Formula & System & Theory & Remark & Optical (vertical) transition level ε_opt(+2→+3) with respect to the valence band maximum of amorphous InGaZnO4 [eV] & Relaxation energy after the vertical transition from charge +2 to +3 [eV] & Mass-weighted structural difference between the equilibrium geometries in charge states +3 and +2 [amu^½ Å] \\
\hline
interstitial Ga near the amorphous-SiO2-on-amorphous-InGaZnO4 interface (model 2) & amorphous SiO2 layer, 2.3 Å away from interface 2, bonded to 4 oxygen atom(s) when the charge is +3 and 1 when it is +1 & HSE06 & one site in one model; one charge is only metastable; not converged with the cell's size; its depth differs with its charge; this method missed its lab check; includes rebonding & 0.28 & 2.55 & 16.8 \\